First-principles data

In4AlBi3Sb2 in No. 5 | HSE (remark: doubtful: it includes the strain energy of another functional's geometry) | energy of mixing from In4AlSb5 and In4AlBi5 in the I-4 structure: 2.879 meV/atom